Simulation summary

Ge(110), with one H on each top Ge atom, etch step (*Ge)(*GeH)2GeF + HF(g) + H2O(g) → (*GeH)2GeF2 + *GeH + H2O(g) (HF breaking the Ge-Ge back bond, with H2O as the proton's relay), 1.36 nm² cell | r2SCAN+rVV10 (remark: this method missed its lab check on barriers; a higher saddle may lie on the way; a lower path may exist) | ΔE‡ relative to the adsorbed reactants 1.85 eV | saddle-point energy relative to the separated-reactant asymptote 0.90 eV | backward activation energy Ea,b (adsorbed products as reference) 1.06 eV
initially clean buckled-dimer Si(100)-p(2×2) with 13.5 F atoms added per nm², one impact of a neutral 25 eV Xe atom, incidence ⊥ surface, F 0.72 Å off the incident axis at height 1.0 Å, Si 1.81 Å off it at depth 0.2 Å, slab T = 0 K, depth from the top host atom (+ below, − above) | r2SCAN molecular dynamics (remark: one trajectory, not a mean) | projectile depth position (t = 63.8 fs) -1.30 Å | projectile depth position (t = 82.7 fs) -0.68 Å | projectile depth position (t = 191.1 fs) 1.70 Å | projectile depth position (t = 350.1 fs) 1.47 Å | projectile depth position (t = 551.1 fs) -1.30 Å | projectile depth position (t = 698.1 fs) -3.74 Å
reaction CN* → C* + N* on Al/Co-terminated CoAl(110) precovered with 4.4 N per nm², lateral cell area: 0.91 nm² | harmonic transition-state theory on r2SCAN+rVV10//rev-vdW-DF2 (remark: the same calculation in rev-vdW-DF2 missed its lab check on clean surfaces' barriers; the surface itself rearranges; the energy of spin polarization is rev-vdW-DF2's; the slab's lower magnetic state isn't used) | log10 of the forward rate constant in s⁻¹ at 200 °C -13.1 | log10 of the forward rate constant in s⁻¹ at 300 °C -8.5 | log10 of the forward rate constant in s⁻¹ at 400 °C -5.3
monoclinic HfO2 (space group P21/c), Ca on Hf's site next to W on Hf's site, in its lowest form at each charge | r²SCAN (remark: the supercell may bias an open shell's anisotropy; not checked against measurements) | slope of defect formation energy vs. (001) biaxial tensile strain, charge state -1, Fermi level at VBM -91 meV/% | rate of change of formation energy with axial tensile strain, stress applied along [100] only, charge -1, electron chemical potential at the valence band maximum -67 meV/%
the aqueous cleavage of the Si-N bond of SiF3-N(SiH3)2 (a cluster model of silicon nitride) by acetic acid, 3 further explicit waters, etchant at 1 mol/L, associative path | ωB97M-V/SMD//B3LYP-D4 (remark: this method missed its lab check; another of the molecules may react from a side branch more easily; ωB97M-V's Si-N barriers are far below those from measured etch rates) | gas-phase electronic component of the free-energy barrier at 25 °C 21.2 kJ mol⁻¹ | implicit solvation term in ΔG‡ (25 °C) -34.5 kJ mol⁻¹ | zero-point correction to the Gibbs free energy barrier at 25 °C -1.4 kJ mol⁻¹ | thermal enthalpy component of the free energy barrier at 25 °C -4.2 kJ mol⁻¹ | entropic barrier −TΔS‡ at 25 °C 66.1 kJ mol⁻¹
product complex of the gas-phase protolysis RhF6 + HN(CH3)2 → Rh(N(CH3)2)F5 + HF, S = 3/2 | PW6B95-D3(BJ)//ωB97X-D3(BJ) (remark: not checked against measurements) | H_rel (298 K, separated reactants as zero) -297.7 kJ mol⁻¹
GeSe2 glass, reaction Ge-Se + H2O → Ge-OH + H-Se of one molecule with one Ge-Se bond, single 2.41 Å bond picked for low TS energy, attacked Ge 4-fold coordinated by Se, leaving Se 2-fold coordinated by Ge, bond angle at that Se 108° | PBE0-D3(BJ) on r2SCAN+rVV10 geometries (remark: not checked against measurements; a learned potential made the glass) | pre-reaction complex (PRC) formation energy from the free gas molecule and the empty glass host -0.40 eV
baddeleyite (zirconia), Nb_Zr-Hf_Zr complex, charge -1, spin 1, about C1 symmetry, nucleus: Zr with 7 O at 2.07 to 2.26 Å, 3.43 Å from the atom with the most spin | DD-PBE0 on HSE06 geometries | Voronoi spin population of the atom 0.010 electrons
reaction HI* → H* + I* on Rh(111) precovered with 1.9 (EtCp) per nm², lateral cell area: 1.57 nm² | harmonic transition-state theory on RPBE//rev-vdW-DF2 (remark: the saddle is mainly another motion than the bond's breaking) | log10 of the site-normalized backward rate constant in s⁻¹ at unit coverages, 300 °C -4.6
amorphous In-Ga-Zn oxide (In:Ga:Zn = 2:3:1), In atom (with a share of the trapped electrons; neighbours O at 2.13, 2.23, 2.24, 2.31 and 2.60 Å; nearest metal Ga at 2.76 Å; 2.87 Å from the defect) at an O vacancy holding one H (charge -1; as H on metal; the missing O was bonded to 2 In, 1 Ga and 1 Zn; nearest metals In at 2.1 Å, Zn at 2.1 Å, Ga at 2.3 Å, In at 2.9 Å and Ga at 3.4 Å) | HSE06 on r2SCAN geometries (remark: such values missed their lab check, which had only other elements; a learned potential made the glass; it may ionize in a larger cell; metals trap two of the electrons, and in HSE06 such forms are almost never as stable as charge +1) | C_Q(¹¹⁵In) -182 MHz | electric-field-gradient (EFG) asymmetry η 0.30
alpha-quartz silica, K_i-C_O complex, q = 0, S = 1/2, approximately C1 symmetry | HSE | N↑ − N↓ summed over all C atoms 0.82 electrons | N↑ − N↓ summed over all K atoms 0.00 electrons | N↑ − N↓ summed over all O atoms 0.13 electrons | N↑ − N↓ summed over all Si atoms 0.05 electrons
transition state of the gas-phase ligand exchange Rh(hfac)(CO)2 + AlCl3 → RhCl(CO)2 + Al(hfac)Cl2, singlet path, step 2 of 2; hfac: hexafluoroacetylacetonate | ωB97X-D3(BJ) | Al–O distance (bond formed in the reaction) 1.84 Å | Mayer bond order of the Al–O bond formed in the reaction 0.99
fluorinated wurtzite ZnO(10-10) (F coverage 11.9 nm⁻²), Cl atom (in Cl3Zr; bonded to Zr, and to 2 Zn of the surface) of reacted ZrCl4 (split into Cl3F2Zr (with F2 from the slab, on O and Zn) and Cl (on Zn)), surface concentration Γ = 0.75 nm⁻² | r2SCAN ΔSCF on r2SCAN+rVV10 geometries (remark: not checked against measurements; the surface is metastable, as it has a lower form; other products may be lower) | Cl 2p3/2 XPS chemical shift referenced to the Cl atom bonded to Zr in the free ZrCl4 molecule -0.14 eV | initial-state contribution to the Cl 2p3/2 core-level shift relative to Cl bonded to Zr in gas-phase ZrCl4 1.08 eV | final-state contribution to the Cl 2p3/2 core-level shift relative to Cl bonded to Zr in gas-phase ZrCl4 -1.22 eV
corundum-type gallium oxide, Mn_Ga center, charge state +1, 3 unpaired electrons, free-carrier scattering neglected, defect concentration 1 × 10²⁰ cm⁻³, T = 300 K, RTA | HSE06 (partly with r2SCAN force constants) + T-matrix and Boltzmann transport (remark: the same calculation in r2SCAN missed its lab check on dopants that give free carriers; the defect's scattering is probably a little low; leaves out scattering by the defect's spin or reorientation) | cut-off frequency below which phonon modes account for 50% of the lattice heat conduction 2.6 THz | phonon mean free path Λ corresponding to a normalized cumulative thermal conductivity of 50% 60 nm
gaseous Si(NH2)(NMe2)2, name: amidobis(dimethylamido)silicon | CCSD(T)//ωB97X-D3(BJ) (remark: not checked against measurements) | vertical IP 6.16 eV | first adiabatic ionization energy 4.97 eV | VEA 0.17 eV | EA_ad 1.03 eV | VDE of the anion 1.74 eV
w-aluminum nitride, Hf_Al-C_N complex, charge +1, spin 1/2, about C3v symmetry, nucleus: Al with 4 N at 1.89 to 1.90 Å, 2.87 Å from the atom with the most spin | DD-PBE0 on HSE06 geometries | quadrupole coupling constant CQ(²⁷Al) 1.77 MHz | Voronoi spin population of the atom -0.001 electrons
the reaction CH3CH2I* → CH3CHI* + H* on Ir(111) precovered with 1.9 hfac per nm², 1.61 nm² cell, hfac: hexafluoroacetylacetonate | r2SCAN+rVV10//rev-vdW-DF2 (remark: the same calculation in rev-vdW-DF2 missed its lab check on clean surfaces' barriers; the clean surface's cell may differ in width) | ΔETS relative to the clean surface (gas-phase reference for both) -0.24 eV
boron nitride (BN) (space group F-43m, no. 216), struck B lattice atom, 4 N nearest neighbours, 184-atom supercell at 0 K, initial velocity ~3° from [110] and 38° from the vector to one of those neighbours, aimed to pass 0.1 Å from the B atom 2.5 Å ahead | r2SCAN molecular dynamics | peak displacement of the struck atom (29.7 eV recoil) 3.16 Å | peak displacement of the struck atom (32.6 eV recoil) 3.36 Å | peak displacement of the struck atom (35.7 eV recoil) 3.44 Å | peak displacement of the struck atom (42.8 eV recoil) 3.57 Å | peak displacement of the struck atom (51.4 eV recoil) 3.65 Å | peak displacement of the struck atom (61.6 eV recoil) 3.77 Å
loss of one F atom from adsorbed RuOF4 to the Ru(0001) surface, leaving RuOF3* and F*, at a C2H5 precoverage of 4.9 per nm², lateral cell area: 1.02 nm² | harmonic transition-state theory on optB88-vdW//rev-vdW-DF2 (remark: the same calculation in rev-vdW-DF2 missed its lab check on clean surfaces' barriers; the layer has a lower arrangement that the search missed; the layer rearranges into a higher form than its reference, and a lower one may exist; the search may have missed a lower arrangement of the layer; the barrier may be far too high, as the top wasn't joined to the reactant; any barrier to entering the layer is left out; no saddle, as the path falls straight to the products; may be too fast, as any rise to the separated fragments isn't counted) | common logarithm of the reaction probability per surface collision from the gas phase at 300 °C, layer blocking not included 0.0
SiCl3(ads) → SiCl2(ads) + Cl(ads) on Ni-terminated δ-Ni2Si(100) (axes b < a < c), Si-precovered at 13.4 nm⁻², lateral cell area: 1.05 nm² | r2SCAN+rVV10//rev-vdW-DF2 (remark: the same calculation in rev-vdW-DF2 missed its lab check on clean surfaces' barriers; the surface itself rearranges; the barrier may be too high, as the path starts above the reactants' lowest state; the saddle has no imaginary mode on a rigid slab) | activation barrier relative to the adsorbed reactant 0.73 eV
H_i near the a-La2O3/a-SiO2 interface, a-La2O3 side, 1.6 Å from interface 2, nearest neighbors 1 La and 1 O (q = +1), 3 La (q = -1) | HSE (remark: one site in one model; a metastable level; the H stays a proton, with its electrons on the stack's own atoms; this method missed its lab check) | (0/-1) charge transition level above the VBM of amorphous SiO2 4.40 eV | trap depth below the conduction band of amorphous SiO2, 0/-1 transition 3.07 eV
a 4-atom Nb cluster on bare GaN(10-10), lowest flat-lying form | r2SCAN+rVV10 (remark: the flat form isn't level) | shortest Nb-Nb distance in the cluster 2.53 Å | nearest-neighbor distance to a surface N atom 1.89 Å | cluster net charge from Bader analysis 2.70 e | cluster net spin magnetic moment from Hirshfeld analysis 1.8 μ_B | adhesion energy relative to the free cluster frozen in its supported geometry (positive = bound) 13.25 eV
Al(C2H5)3Cl* → Al(C2H5)2Cl* + C2H5* step on Al-terminated D0₂₃ ZrAl3(110) | RPBE//rev-vdW-DF2 | activation barrier relative to the adsorbed reactant 0.51 eV
Cl at the Σ3 (111) symmetric tilt boundary about [1-10] in bcc W, interstitial solute, 1.44×10¹⁴ atoms/cm² | LAK + Landauer transport (remark: the same calculation in r2SCAN missed its lab check on pure metals' clean boundaries; may not be converged) | impurity-induced excess boundary resistance (resistance × area) -0.24 fΩ m² | Sharvin-corrected specific resistance 1.44 fΩ m² | mean reflection coefficient for electrons 51.5 % | Landauer G/A 0.3576 ×10¹⁵ S/m²